Computed values

Task: estimate the DFT (r2SCAN) result for the (110) facet of Nb3AuZn (space group P213).
Answer: adsorption energy of O by r2SCAN -2.028 eV, adsorption energy of OOH by r2SCAN 1.81 eV and adsorption energy of O less that of OOH by r2SCAN -3.83 eV

Q: What does the study of a defect (r2SCAN, against HSE06's band edges) give for interstitial Ag (Ag(i)) in moganite (silica) (space group C2/c)?
A: The defect's formation energy in mid-gap, under the growth that favours it is 2.60 eV and the interstitial's formation energy in mid-gap, from its element is 2.60 eV.

Q: What does DFT (r2SCAN) give for 2H-LiTaS2?
A: The volume is 15.7 Å³/atom.

Q: What does DFT (r2SCAN) give for BaGd2Te4 (space group Pnma)?
A: The bulk modulus is 41 GPa.

In experiments on Ca3N2 (Ia-3), the band gap is 1.55 eV (α, anti-bixbyite).
Task: estimate the hybrid DFT (HSE06) result for calcium nitride (space group Ia-3).
Answer: calculated band gap 2.05 eV

Q: What does r2SCAN+U+rVV10 give for CoMo3Sb4O4F36 (space group P1)?
A: The shear modulus is 11 GPa and the Young's modulus is 26 GPa.

Q: What does DFT (r2SCAN) give for Mg6PdIn3 (space group P21/m)?
A: The density is 4.72 g/cm³, the energy above competing phases is 35 meV/atom, the cohesive energy is 2.39 eV/atom and the states at Fermi level is 0.35 per eV per atom.

Task: estimate the DFT (r2SCAN) result for Tb2AlTe (space group Cmcm).
Answer: volume 27.4 Å³/atom

Q: What does derived from HSE06, and from the study of a defect (r2SCAN, against HSE06's band edges, with one trapped carrier's self-interaction removed) give for a Li atom occupying a Be lattice site (LiBe) in B3 beryllium sulfide?
A: The distance of the dopant's acceptor level from the nearer band edge is 0.68 eV.

Task: estimate the DFT (r2SCAN) result for CuHgSI (space group Pna21).
Answer: bulk modulus 36 GPa

Q: What does an estimate of Ce³⁺'s light (r2SCAN+U ΔSCF and a learned potential's force constants) give for BaMg2Ga2N4 (space group P4/m)?
A: The estimated Stokes shift of Ce³⁺ is 0.08 eV and the estimated width of each of Ce³⁺'s two emission bands at 300 K is 114 meV.

Q: What does DFT (r2SCAN) give for the (201) facet of TiTaC (space group C2/m)?
A: The surface energy is 2.66 J/m2.

Task: estimate the r2SCAN+rVV10 result for ordered Tl2Te0.5Se2.5 (space group I4/m).
Answer: volume 27.3 Å³/atom

Q: What does DFT (r2SCAN) give for Hf2ZnAl3 (space group P63/mmc)?
A: The volume is 16.8 Å³/atom.

Task: estimate the DFT (r2SCAN) result for the (0001) facet of La2Zn17 (space group R-3m) (remark: on the LaZn3 side of (0001), next to La and Zn).
Answer: barrier to splitting gaseous N2 in r2SCAN 0.83 eV, barrier to splitting adsorbed N2 in r2SCAN 1.15 eV, transition-state energy for splitting N2 in r2SCAN 0.829 eV and energy of N2's fragments side by side in r2SCAN -0.60 eV

Q: What does DFT (r2SCAN) give for Ag2BeSiS4 (space group I-4) (face: (0 0 1))?
A: The mean surface energy of the equilibrium shape is 0.50 J/m², the share of the equilibrium shape on its main form of face is 64 %, the flatness of the equilibrium shape is 1, the elongation of the equilibrium shape is 1.1, the sphericity of the equilibrium shape is 0.93 and the formation energy of a 5 nm particle is -0.584 eV per atom.

Task: estimate the r2SCAN+rVV10 result for Na3Zn2O4 (space group Pnnm) (remark: the magnetic order is undecided).
Answer: net magnetic moment 0.00 μB/atom

Q: What does an optimally tuned hybrid (PBE-based) give for chalcopyrite MgSiP2 (space group I-42d)?
A: The calculated excess of the least direct gap over the band gap, by the optimally tuned hybrid is 0.00 eV, the tuned share of exact exchange at short range is 25.3 % and the spread of the Wannier function that it's tuned on is 2.96 Å².

Q: What does r2SCAN+D4 give for Nb5S4 (space group I4/m)?
A: The elongation of the equilibrium shape is 1.29, the flatness of the equilibrium shape is 1, the share of the equilibrium shape on its main form of face is 42 %, the mean surface energy of the equilibrium shape is 1.24 J/m², the formation energy of a 5 nm particle is -0.877 eV per atom and the sphericity of the equilibrium shape is 0.92.

Task: estimate the r2SCANh result for MgZn31O16Se16 (space group C2).
Answer: calculated band gap 1.85 eV

Task: estimate the r2SCAN+rVV10 result for KNa3Ga4Se6 (space group C2/m).
Answer: volume 24.6 Å³/atom

Q: What does RPBE give for La8P4Se3 (space group C2/m)?
A: The adsorption energy of H by RPBE is -0.71 eV.

Q: What does DFT (r2SCAN) give for the (10-10) facet of Ti3SiN2 (space group P63/mmc)?
A: The work function is 3.36 eV.

Task: estimate the DFT (r2SCAN) result for the (221) surface of Mn6CoRu (space group Cmmm).
Answer: adsorption energy of whole H2O in r2SCAN -0.53 eV

Q: What does hybrid DFT (HSE06) give for double perovskite Ca2ZnTeO6?
A: The calculated band gap is 4.22 eV.

Q: What does the study of adsorption in HSE06 (starting from r2SCAN's structures) give for the (11-20) facet of Sc3Rh4Ga (space group R-3m)?
A: The adsorption energy of O by HSE06 is -1.751 eV.

Q: What does hybrid DFT (HSE06) give for Cu2CdSnTe3S (space group Cm)?
A: The calculated band gap is 0.69 eV.

Task: estimate the DFT (r2SCAN) result for rhombohedral tricalcium silicate (space group R3m).
Answer: net magnetic moment 0.00 μB/atom

Task: estimate the DFT (r2SCAN) result for K2Hf3Se6 (space group C2/m).
Answer: net magnetic moment 0.00 μB/atom

Task: estimate the DFT (r2SCAN) result for MnWN2 (space group Pbcm).
Answer: formation energy -0.63 eV/atom

Task: estimate the r2SCANh result for AgCu7In8S16 (space group I-4).
Answer: formation energy -0.67 eV/atom

Task: estimate the r2SCAN+U+rVV10 result for CuMgP2O7 (space group P-1).
Answer: bulk modulus 130 GPa